Simulation summary

crystal & system & functional & remark & maximum possible log10 k∞ at 200 °C, k∞ in s⁻¹ & maximum possible log10 k∞ at 300 °C, k∞ in s⁻¹ & maximum possible log10 k∞ at 400 °C, k∞ in s⁻¹ \\
\hline
the gas-phase reaction Hf(SiH3)(OMe)3 → Hf(SiH3)(OMe)2 + OMe & - & a collision-limit estimate on PBE0-D3(BJ) & not checked against measurements & -35.6 & -25.9 & -19.1 \\
gas-phase reaction ZrCl2(OiPr)2 → ZrCl2(OiPr) + OiPr & - & a collision-limit estimate on ωB97M(2)//PBE0-D3(BJ) & not checked against measurements & -34.3 & -24.8 & -18.1 \\
the gas-phase reaction NbCl5(SMe2) → NbCl5 + Me2S & - & a collision-limit estimate on r2SCAN-D4//PBE0-D3(BJ) & not checked against measurements & 9.4 & 10.9 & 11.9 \\
gas-phase reaction CoCp(C4H6) → Co(C4H6) + Cp & C4H6: butadiene & a collision-limit estimate on r2SCAN-D4//PBE0-D3(BJ) & not checked against measurements; a ground state's spin is unsure & -24.5 & -16.5 & -10.9 \\